First-principles data

We ran revPBE on TaNbTi6Si8 (Fmmm) and found that its calculated E_gap is 0.00 eV.
We ran PBE+D3(BJ) on a sheet of Bi2ScSbSe2Te4 (Pm) (2 layers) and found that its calculated E_gap is 0.74 eV.